DFT results

Task: estimate the r2SCAN meta-GGA result for Si at the Al(111)/TiN(111) coincidence interface with Ti-terminated TiN (one solute atom per 0.90 nm², with TiN strained -1.7% and -1.7% to fit a 13:12 surface-cell match at 16.1° rotation) (remark: not checked against measurements; an idealized interface, with no sites tried inside the TiN; the fracture surfaces are metastable; the conductor would break within itself first).
Answer: free-surface segregation energy from a substitutional site in bulk Al (negative if bound) (solute on the TiN fracture surface) -0.97 eV

Task: estimate the r2SCAN meta-GGA result for Pb at the Σ7 (321)[-111] symmetric tilt grain boundary in fcc Al (one solute atom per 1.19 nm²) (remark: not checked against measurements).
Answer: free-surface segregation energy from a substitutional site in bulk Al (negative if bound) (solute at its most stable site on either fracture surface) -2.42 eV